Calculated properties

Crystal & Space group & Method & Result \\
\hline
Ba$_2$FeInO$_5$ & Imma, #74 & r2SCAN+U shifted to the HSE06 gap & refractive index at long wavelengths 2.01; electronic permittivity 4.05; refractive index at 589 nm 2.07; birefringence at long wavelengths 0.024; birefringence at 589 nm 0.027; Abbe number 22 \\
C14H17ClO3S & P21 & r2SCAN+rVV10 shifted to the HSE06 gap & refractive index at long wavelengths 1.68; electronic permittivity 2.84; refractive index at 589 nm 1.71; birefringence at long wavelengths 0.091; birefringence at 589 nm 0.104; Abbe number 36 \\
Ba2Y2O5 & P4/mmm & r2SCAN shifted to the HSE06 gap & refractive index at long wavelengths 1.93; electronic permittivity 3.71; refractive index at 589 nm 1.97; birefringence at long wavelengths 0.042; birefringence at 589 nm 0.051; Abbe number 33 \\
RbPdPaS$_3$ & Cmcm, #63 & r2SCAN+rVV10 shifted to the HSE06 gap & refractive index at long wavelengths 2.72; electronic permittivity 7.42; refractive index at 589 nm 3.40; birefringence at long wavelengths 0.647; birefringence at 589 nm 1.895; onset of direct absorption at 1 per μm 1.89 eV \\
PbSbS2Cl & P21/m & r2SCAN+rVV10 shifted to the HSE06 gap & refractive index at long wavelengths 2.89; electronic permittivity 8.37; refractive index at 589 nm 3.62; birefringence at long wavelengths 0.911; birefringence at 589 nm 2.033; onset of direct absorption at 1 per μm 2.17 eV \\
CaV$_2$TeO$_8$ & C2/m, #12 & r2SCAN shifted to the HSE06 gap & refractive index at long wavelengths 2.21; electronic permittivity 4.89; refractive index at 589 nm 2.37; birefringence at long wavelengths 0.059; birefringence at 589 nm 0.126; Abbe number 7.8 \\
FrMn2O4 & P-1 & r2SCAN+U shifted to the HSE06 gap & refractive index at long wavelengths 2.13; electronic permittivity 4.55; refractive index at 589 nm 2.29; birefringence at long wavelengths 0.387; birefringence at 589 nm 0.550; onset of direct absorption at 1 per μm 2.21 eV \\
KCuUSe$_3$ & Cmcm, #63 & r2SCAN+rVV10 shifted to the HSE06 gap & refractive index at long wavelengths 2.45; electronic permittivity 5.99; refractive index at 589 nm 2.71; birefringence at long wavelengths 0.343; birefringence at 589 nm 0.618; onset of direct absorption at 1 per μm 2.31 eV \\
α-Na$_2$PtO$_3$ & - & r2SCAN shifted to the HSE06 gap & refractive index at long wavelengths 2.17; electronic permittivity 4.72; refractive index at 589 nm 2.27; birefringence at long wavelengths 0.205; birefringence at 589 nm 0.241; Abbe number 16 \\
Bi$_6$HfO$_8$(PO$_4$)$_2$ & C2, #5 & r2SCAN shifted to the HSE06 gap & refractive index at long wavelengths 2.12; electronic permittivity 4.51; refractive index at 589 nm 2.18; birefringence at long wavelengths 0.076; birefringence at 589 nm 0.084; Abbe number 28 \\
InRuO$_4$ & P2$_1$/c, #14 & r2SCAN shifted to the HSE06 gap & refractive index at long wavelengths 2.80; electronic permittivity 7.84; refractive index at 589 nm 3.53; birefringence at long wavelengths 0.215; birefringence at 589 nm 0.520; onset of direct absorption at 1 per μm 1.93 eV \\
CuRhSnS$_4$ & Imma, #74 & r2SCAN shifted to the HSE06 gap & refractive index at long wavelengths 3.21; electronic permittivity 10.3; refractive index at 589 nm 4.12; birefringence at long wavelengths 0.035; birefringence at 589 nm 0.187; onset of direct absorption at 1 per μm 1.82 eV \\
C$_4$H$_{10}$Cl$_4$S$_2$Te & P2$_1$, #4 & r2SCAN+rVV10 shifted to the HSE06 gap & refractive index at long wavelengths 2.05; electronic permittivity 4.22; refractive index at 589 nm 2.20; birefringence at long wavelengths 0.093; birefringence at 589 nm 0.181; Abbe number 7.7 \\
CsAuSe3 & C2/c & r2SCAN+rVV10 shifted to the HSE06 gap & refractive index at long wavelengths 2.63; electronic permittivity 6.89; refractive index at 589 nm 3.17; birefringence at long wavelengths 0.381; birefringence at 589 nm 0.673; onset of direct absorption at 1 per μm 2.09 eV \\
C$_{12}$H$_6$MnN$_2$O$_4$ & C2/c, #15 & r2SCAN+rVV10 shifted to the HSE06 gap & refractive index at long wavelengths 1.76; electronic permittivity 3.11; refractive index at 589 nm 1.84; birefringence at long wavelengths 0.370; birefringence at 589 nm 0.406; Abbe number 9.2 \\
Tl4PbI6 & Pbam & r2SCAN shifted to the HSE06 gap + spin-orbit coupling & refractive index at long wavelengths 2.62; electronic permittivity 6.87; refractive index at 589 nm 2.99; birefringence at long wavelengths 0.020; birefringence at 589 nm 0.010; onset of direct absorption at 1 per μm 2.41 eV \\
MgHfV$_2$O$_6$ & P1, #1 & r2SCAN+U shifted to the HSE06 gap & refractive index at long wavelengths 2.09; electronic permittivity 4.38; refractive index at 589 nm 2.17; birefringence at long wavelengths 0.071; birefringence at 589 nm 0.085; Abbe number 15 \\
AsBa$_{4}$BiBr$_{2}$ & P2/m, monoclinic & r2SCAN+rVV10 shifted to the HSE06 gap & refractive index at long wavelengths 2.51; electronic permittivity 6.32; refractive index at 589 nm 2.85; birefringence at long wavelengths 0.050; birefringence at 589 nm 0.291; onset of direct absorption at 1 per μm 1.39 eV \\
Ba$_2$Si (dibarium silicide) & Pnma, #62 & r2SCAN shifted to the HSE06 gap & refractive index at long wavelengths 4.10; electronic permittivity 16.8; refractive index at 589 nm 3.40; birefringence at long wavelengths 0.085; birefringence at 589 nm 0.108; onset of direct absorption at 1 per μm 0.36 eV \\
FrP2IO8 & C2/m & r2SCAN shifted to the HSE06 gap & refractive index at long wavelengths 1.88; electronic permittivity 3.55; refractive index at 589 nm 1.96; birefringence at long wavelengths 0.086; birefringence at 589 nm 0.108; Abbe number 16 \\
Zn2MnS3 & Cc & r2SCAN shifted to the HSE06 gap & refractive index at long wavelengths 2.30; electronic permittivity 5.27; refractive index at 589 nm 2.40; birefringence at long wavelengths 0.019; birefringence at 589 nm 0.027; Abbe number 17 \\
FePtCl$_6$·6H$_2$O & P$\bar{1}$, #2 & r2SCAN+U+rVV10 shifted to the HSE06 gap & refractive index at long wavelengths 1.85; electronic permittivity 3.41; refractive index at 589 nm 1.90; birefringence at long wavelengths 0.014; birefringence at 589 nm 0.014; onset of direct absorption at 1 per μm 1.58 eV \\
Cu$_6$MnTaS$_8$ & P$\bar{4}$m2, #115 & r2SCAN shifted to the HSE06 gap & refractive index at long wavelengths 2.86; electronic permittivity 8.19; refractive index at 589 nm 2.53; birefringence at long wavelengths 0.092; birefringence at 589 nm 0.056; onset of direct absorption at 1 per μm 1.17 eV \\
Rb2CdGeTe4 & I-42m & r2SCAN+rVV10 shifted to the HSE06 gap & refractive index at long wavelengths 2.59; electronic permittivity 6.69; refractive index at 589 nm 3.05; birefringence at long wavelengths 0.279; birefringence at 589 nm 0.387; onset of direct absorption at 1 per μm 1.98 eV \\
Tl$_2$Pa$_2$Se$_5$ & Cmce, #64 & r2SCAN+rVV10 shifted to the HSE06 gap & refractive index at long wavelengths 3.09; electronic permittivity 9.58; refractive index at 589 nm 3.11; birefringence at long wavelengths 0.384; birefringence at 589 nm 0.051; onset of direct absorption at 1 per μm 1.23 eV \\
Ag$_2$Sc$_2$PuS$_6$ & C2/m, #12 & r2SCAN shifted to the HSE06 gap & refractive index at long wavelengths 2.70; electronic permittivity 7.28; refractive index at 589 nm 3.07; birefringence at long wavelengths 0.185; birefringence at 589 nm 0.309; onset of direct absorption at 1 per μm 1.69 eV \\
KAgBr$_6$ & P$\bar{1}$, #2 & r2SCAN+rVV10 shifted to the HSE06 gap & refractive index at long wavelengths 2.27; electronic permittivity 5.15; refractive index at 589 nm 2.75; birefringence at long wavelengths 1.355; birefringence at 589 nm 2.234; onset of direct absorption at 1 per μm 2.10 eV \\
Ca$_2$GeTe$_4$ & Pnma, #62 & r2SCAN+rVV10 shifted to the HSE06 gap & refractive index at long wavelengths 2.58; electronic permittivity 6.63; refractive index at 589 nm 3.17; birefringence at long wavelengths 0.162; birefringence at 589 nm 0.335; onset of direct absorption at 1 per μm 2.06 eV \\
Li3Sr2US6 & C2/m & r2SCAN shifted to the HSE06 gap & refractive index at long wavelengths 2.16; electronic permittivity 4.66; refractive index at 589 nm 2.26; birefringence at long wavelengths 0.022; birefringence at 589 nm 0.019; Abbe number 15 \\
FrRh(SO4)2 & P-1 & r2SCAN shifted to the HSE06 gap & refractive index at long wavelengths 1.79; electronic permittivity 3.20; refractive index at 589 nm 1.83; birefringence at long wavelengths 0.076; birefringence at 589 nm 0.100; Abbe number 25 \\
Rb$_2$PbNp$_2$Se$_6$ & C2/m, #12 & r2SCAN+rVV10 shifted to the HSE06 gap & refractive index at long wavelengths 2.40; electronic permittivity 5.77; refractive index at 589 nm 2.65; birefringence at long wavelengths 0.288; birefringence at 589 nm 0.679; onset of direct absorption at 1 per μm 2.00 eV \\
GdBr2F & P63/mmc & r2SCAN+rVV10 shifted to the HSE06 gap & refractive index at long wavelengths 1.89; electronic permittivity 3.57; refractive index at 589 nm 1.92; birefringence at long wavelengths 0.006; birefringence at 589 nm 0.006; Abbe number 36 \\